First-principles data

bond scission of adsorbed MoOI₄ that gives MoOI₃* and I* on molybdenum (321) by harmonic transition-state theory on optB88-vdW//rev-vdW-DF2 (remark: the same calculation in rev-vdW-DF2 missed its lab check on barriers; a pose with a barely broken bond is lower) → base-10 logarithm of the per-site reverse rate constant in s⁻¹ at 300 °C and unit coverages -4.5
dissociation of adsorbed CH₃CH(CH₃)OH into adsorbed CH₃CH(CH₃)O and adsorbed H on the Si-terminated (021) surface of C49-TiSi₂ (indexed with a < c < b) by harmonic transition-state theory on optB88-vdW//rev-vdW-DF2 (remark: the same calculation in rev-vdW-DF2 missed its lab check on barriers) → log10 of the forward rate constant in s⁻¹ at 200 °C 9.7, log10 of the forward rate constant in s⁻¹ at 300 °C 10.2, log10 of the forward rate constant in s⁻¹ at 400 °C 10.5, base-10 logarithm of the per-site reverse rate constant in s⁻¹ at 300 °C and unit coverages -3.1, log10 of the probability of reaction per surface impingement from the gas at 300 °C -0.8
Si-I, nitrogen substitutional next to hydrogen in an interstitial position, charge 0, atom: N with 3 Si at 1.83 to 1.84 Å, part of the defect by HSE06 ΔSCF on r2SCAN geometries (remark: such values missed their lab check; one k-point can split like atoms by about 0.3 eV) → N 1s binding energy minus that of nitrogen substituting for silicon in charge state -1 0.53 eV
the reaction IrF6* → IrF5* + F* on Ir(111) precovered with 11.6 Al per nm², 1.03 nm² cell by harmonic transition-state theory on optB88-vdW//rev-vdW-DF2 (remark: the same calculation in rev-vdW-DF2 missed its lab check on clean surfaces' barriers; the surface itself rearranges; an adsorbed state may be short-lived; it may split as it lands; the search may have missed a lower arrangement of the layer; no saddle was found on the path; may be too fast, as any rise to the separated fragments isn't counted; further bonds break past the saddle) → log10 of the forward rate constant in s⁻¹ at 200 °C 13.0, log10 of the forward rate constant in s⁻¹ at 300 °C 13.1, log10 of the forward rate constant in s⁻¹ at 400 °C 13.1
bare TiN(100) slab, tetrakis(dimethylamido)hafnium adsorbed on a full inhibitor layer of acetylacetone (enol) (bound by Hacac → C5H7O2* + ½ H2; 3.4 per nm²), 1.78 nm² cell, gas at 10 Pa by transition-state theory on optB88-vdW//r2SCAN+rVV10 (remark: not checked against measurements; its electronic state is in doubt; with estimated vibrations) → log10 of the equilibrium fractional coverage by the intact molecule at 250 °C, ignoring reactions -7.4
GeCl2 adsorbed on bare Cu(111), coverage 1.14 per nm², intact by r2SCAN+rVV10 (remark: this method missed its lab check; at best metastable, as a reacted form is lower in r2SCAN+rVV10) → electronic adsorption energy ΔE_ads, exothermic negative -1.88 eV
ZrHfO₄ (Pc), hafnium-site tungsten, net spin 1 μB at charge -3 and 0 μB at charge -4 by r2SCAN (remark: a lower electronic state was found; one charge would lose its carrier to a band; the host also self-traps holes; such values missed their lab check) → emission bandwidth at 0 K for hole capture by a center of charge -4 0.40 eV
normal Ga-O bond near the interface of a-HfO₂ on a-InGaZn₄O₇, 2.1 Å into the amorphous InGaZn4O7 from interface 1, total charge 0, reaction: Ga-O + H2 → Ga-H + H-O by RPBE (remark: one path at one site in one model; not checked against measurements) → IS energy referenced to the separated reactants, neutral site and gas-phase H₂ 1.69 eV, transition-state energy relative to the isolated neutral site and gas-phase H₂ 1.91 eV
uncovered (110) surface of TiO₂ in the rutile structure, etch step CH3Cl(g) → CH3 (on 1 O) + Cl (on 1 Ti) (CH3Cl breaking its C-Cl bond), 1.15 nm² cell by r2SCAN+rVV10 (remark: not checked against measurements; sensitive to the slab's thickness) → ΔE_ads before reaction (negative if bound) -0.71 eV, reaction energy from the separated reactants to the product -1.37 eV
gas-phase reaction MoO2(iPr-amd)2 + NH3 → MoO2(NH2)(iPr-amd) + HiPr-amd, iPr-amd: N,N'-diisopropylacetamidinato by r2SCAN-D4//PBE0-D3(BJ) (remark: not checked against measurements; the barrier from the reactants' complex may be much higher) → enthalpy of activation at 298 K (one step, relative to separated reactants) 53.9 kJ/mol
CF₂ on fluorinated alpha-Al₂O₃(0001) with 15.3 bridge-bonded F per nm², coverage 0.73 per nm², intact by r2SCAN+rVV10 → net charge of the adsorbed species by Bader partitioning 0.01 e, vacuum level shift upon adsorption 0.02 eV
Ru(0001) (clean surface), Cl atom (in Cl3Si; bonded to Si) of reacted SiCl4 (split into Cl3Si (on Ru) and Cl (on Ru)), coverage 0.99 per nm² by PBEsol ΔSCF on r2SCAN+rVV10 geometries (remark: not checked against measurements; other products may be lower) → Cl 2p3/2 binding energy plus the adsorbate-free surface's work function minus the 2p3/2 binding energy of Cl bonded to Si in gaseous SiCl₄ -2.48 eV
w-AlN, aluminum-site hafnium, charge +1, no free-carrier scattering, 1e20 defects/cm³, averaged over directions by PBEsol (partly with r2SCAN force constants) + T-matrix and Boltzmann transport (remark: the same calculation in r2SCAN missed its lab check on dopants that give free carriers; the defect's scattering is probably a little low) → lattice thermal conductivity κL at 200 K 131 W/(m·K), lattice thermal conductivity κL at 400 K 86.7 W/(m·K), lattice thermal conductivity κL at 600 K 64.2 W/(m·K)
La on Hf's site in a stack of amorphous HfO2 and amorphous SiO2 between TiN(001) electrodes with 1.7 more O per nm², 2.9 Å from the electrode's outer plane at interface 1 (with the amorphous HfO2), at a site bonded to 1 N + 6 O, 8.6×10¹³ per cm² by r2SCAN (remark: one site in one model; includes a wider rearrangement of the stack; only its sign was checked against measurements) → change in n-type Schottky barrier height, ΔSBH_n (positive with rising EWF) -0.07 eV
gas-phase reaction Ir(iPr-amd)(chd) + NH3 → Ir(NH2)(chd) + HiPr-amd, chd: 1,3-cyclohexadiene, iPr-amd: N,N'-diisopropylacetamidinato by ωB97M(2)//ωB97M-V (remark: not checked against measurements; the saddle lies below the separated products; the barrier from the reactants' complex may be much higher) → enthalpy of activation at 298 K (one step, relative to separated reactants) 28.8 kJ/mol
the aqueous cleavage of the Ti-O bond of Ti(OH)3-OTi(OH)3 (a cluster model of TiO2) by acid hydrolysis with H3O⁺, 3 further explicit waters, etchant at 1 mol/L, hydrolysis by ωB97M-V/C-PCM//B3LYP-D4 (remark: this method missed its lab check; includes the metal's uptake of water; the metal may hold too few waters; forms with a further bridge, which can be much lower, were left out) → reactant-complex free energy at 25 °C, referenced to the free reactants 4.6 kJ/mol, G(TS) − ΣG(isolated reactants) for Ti–O bond cleavage at 25 °C 45.0 kJ/mol, ΔG of the product complex vs. separated reactants (25 °C) 34.0 kJ/mol
CNH₂(ads) → CNH(ads) + H(ads) on Al-terminated γ-TiAl(110) by optB88-vdW//rev-vdW-DF2 (remark: the same calculation in rev-vdW-DF2 missed its lab check) → barrier height from the adsorbed reactant to the transition state 1.21 eV
gaseous InH3(OH2), name: aquatrihydridoindium by ωB97M-V//ωB97X-D3(BJ) (remark: not checked against measurements) → vertical ionisation energy (VIE) 9.99 eV, first adiabatic ionization energy (cation fragmented but still loosely held together) 8.86 eV, adiabatic electron affinity for forming the anion as weakly bound fragments 0.47 eV, VDE of the anionic complex of weakly interacting fragments 1.63 eV
amorphous InGaZnO4 (cooled at 270 K/ps), Ga atom (bonded to 5 O; 3.43 Å from the defect) at an O vacancy holding two H (charge 0; as two H on metals; the missing O was bonded to 2 In and 2 Zn; nearest metals Zn at 1.8 Å, Zn at 2.0 Å, In at 2.2 Å, Ga at 3.4 Å and Ga at 3.5 Å) by LAK on r2SCAN geometries (remark: such values missed their lab check; a learned potential made the glass; includes a lasting rearrangement of the glass) → quadrupole interaction constant C_Q of the ⁷¹Ga nucleus 23.3 MHz
aqueous-phase ligand exchange equilibrium [Ce(H₂O)₈]³⁺ + NH₂OH ⇄ [Ce(NH₂OH)(H₂O)₇]³⁺ + H₂O, ligand, in any protonation state: hydroxylamine by r2SCAN-D4/SMD//B3LYP-D4 with no outer waters (remark: the same calculation in ωB97M-V/SMD missed its lab check; the method's mean absolute error on like measurements is 8.8 log units; Ce's f orbital was held fixed, which can move it by several kJ/mol) → log10 of the stability constant at 25 °C 1.4
T-phase (P42/nmc) ZrO₂ (001) film with 6 layers of metal ions and vacuum on both sides, indexed on a 3.6 × 3.6 × 5.2 Å cell, with 1 HF taken up on each face per 26 Å² cell by r2SCAN+rVV10 (remark: not checked against measurements; the film left that phase as it relaxed, and what it became depends on the search) → bulk-referenced out-of-plane strain between cation planes 1 and 2 (labeled from the surface, two-face average) 1.5 %, bulk-referenced out-of-plane strain between cation planes 2 and 3 (labeled from the surface, two-face average) 1.4 %, bulk-referenced out-of-plane strain between cation planes 3 and 4 (labeled from the surface, two-face average) 1.4 %
formation of 2 OH* from H₂O* and O* on the W(110) facet by harmonic transition-state theory on optB88-vdW//rev-vdW-DF2 (remark: the same calculation in rev-vdW-DF2 missed its lab check on barriers; a lower minimum lies just before the saddle) → log10(kf/s⁻¹) at 200 °C, per site at unit coverages 8.8, log10(kf/s⁻¹) at 300 °C, per site at unit coverages 9.4, log10(kf/s⁻¹) at 400 °C, per site at unit coverages 9.7
Ru_4 on θ-TaN(0001) terminated by 1 ML NH at the next N sites, lowest form found, unreacted with the surface by r2SCAN+rVV10 (remark: this method missed its lab check; a lower flat form between the capping groups may have been missed; rests on an intact structure that is metastable against reacting with the surface; the program warned about an electronic state; the slab's magnetism may be an artefact; a cluster changed between flat and heaped in this method; an idealized termination) → Eb/n relative to isolated adatoms (positive = attractive) 1.01 eV, formation energy per atom with respect to bulk metal 3.14 eV, mean adsorption energy per atom relative to free atoms (positive = exothermic) 3.53 eV, fragmentation energy into adsorbed clusters of 2 and 2 atoms 3.24 eV
P-doped silica glass (PSG, atomic P/Si = 1/8, Si₃₂P₄O₇₄ supercell), reaction P-O + NH3 → P-NH2 + H-O of one molecule with one P-O bond, at one 1.58 Å bond picked for a low product, with the attacked P bonded to 4 O, and the leaving O to 1 P and 1 Si at an angle of 147° to the bond, at the transition state by r2SCAN+rVV10 (remark: the glass is a bond-switching model; the highest of 2 saddles; the H passes by way of another atom; a higher saddle may lie on the way) → net charge on the attacked P by Bader partitioning 3.69 e, Bader charge on the leaving O atom -1.60 e, Bader charge on the N atom of the molecule -1.45 e, Bader charge on the transferred H atom 0.57 e